Calculated properties

We ran PBEsol on Hf2Ta5NbC6 [Cm, No. 8] (dopants close together) and found that its DOS within ~0.4 eV of E_F is 0.430 states/eV per atom and its pair interaction energy (negative = attractive) is 0.072 eV. We ran r2SCAN+SOC on Fr3RbAg4 [Pmmm, No. 47] and found that its DOS within ~0.4 eV of E_F is 0.074 states/eV per atom. We ran r²SCAN on IrRh8 [I4/mmm, No. 139] and found that its DOS within ~0.4 eV of E_F is 1.263 states/eV per atom. We ran HSE06 on ZrCu2Si2 [Fmmm, No. 69] and found that its DOS within ~0.4 eV of E_F is 0.177 states/eV per atom. We ran LDA on Cr4InGeC2 [P-6m2, No. 187] and found that its DOS within ~0.4 eV of E_F is 0.992 states/eV per atom. We ran PBEsol on Bi substituting for Si in YSi2 [P6/mmm] (1 in 16) and found that its DOS within ~0.4 eV of E_F is 0.498 states/eV per atom. When a neutral Ir vacancy in Zr4IrGa [I422, No. 97] (supercell size: 24 atoms) is calculated with r²SCAN, the DOS within ~0.4 eV of E_F is 0.995 states/eV per atom. We ran PBEsol on neutral N in an interstitial position in MnPd14Ga [P4/mmm, No. 123] (supercell size: 32 atoms) and found that its DOS within ~0.4 eV of E_F is 1.082 states/eV per atom, its spin polarization around the Fermi energy is 1.59 %, its total magnetic moment per cell is 8.632 Bohr magnetons and its max. atomic spin moment m_s is 3.885 Bohr magnetons. When neutral Mn on the Co site in inverse Heusler Mn2CoSb (supercell size: 32 atoms) is calculated with r²SCAN (remark: doubtful: the run may have ended in a false, metastable or unconverged electronic or spin state), the DOS within ~0.4 eV of E_F is 0.722 states/eV per atom, the spin polarization around the Fermi energy is -40.80 %, the total magnetic moment per cell is 63.23 Bohr magnetons and the max. atomic spin moment m_s is 3.715 Bohr magnetons. When a neutral Co vacancy (site 1 of 2) in IrCo6Ni [P-6m2, No. 187] (supercell size: 24 atoms) is calculated with r2SCAN+rVV10, the DOS within ~0.4 eV of E_F is 0.816 states/eV per atom, the spin polarization around the Fermi energy is -58.75 %, the total magnetic moment per cell is 35.72 Bohr magnetons and the max. atomic spin moment m_s is 2.014 Bohr magnetons. When Co2Pt3Ni4 [C2/m] is calculated with PBEsol, the DOS within ~0.4 eV of E_F is 1.211 states/eV per atom, the spin polarization around the Fermi energy is -52.58 %, the polycrystalline shear modulus in the Voigt-Reuss-Hill approximation is 108.5 GPa, the Hill-averaged Young's modulus is 283.8 GPa, the max. atomic spin moment m_s is 1.865 Bohr magnetons and the Poisson's ratio ν_H in the Hill approximation is 0.308. We ran r²SCAN on GdPd4In [F-43m, No. 216] and found that its DOS within ~0.4 eV of E_F is 0.480 states/eV per atom, its spin polarization around the Fermi energy is 6.29 % and its max. atomic spin moment m_s is 6.817 Bohr magnetons. When Cd2YAg [Imm2, No. 44] is calculated with r2SCAN+SOC, the DOS within ~0.4 eV of E_F is 0.400 states/eV per atom. When a Cr-on-Mn substitution in MnNi6Ga [P4/mmm, No. 123] (substituted fraction x = 1/4) is calculated with PBEsol, the DOS within ~0.4 eV of E_F is 1.088 states/eV per atom, the spin polarization around the Fermi energy is 11.45 %, the total magnetic moment per cell is 14.67 Bohr magnetons and the max. atomic spin moment m_s is 3.038 Bohr magnetons. We ran r2SCAN+D3(BJ) on Nb2Pt2S4Te3Se [P1, No. 1] and found that its DOS within ~0.4 eV of E_F is 0.484 states/eV per atom and its energy relative to the composition-weighted average of NbPtS2Se2 and NbPtS2Te2 in their Cm forms is -6.986 meV/atom. We ran HSE06+D3(BJ) on a neutral Te vacancy (site 4 of 7) in Zr3TiSeTe7 [P3m1, No. 156] (supercell size: 36 atoms) and found that its DOS within ~0.4 eV of E_F is 0.371 states/eV per atom.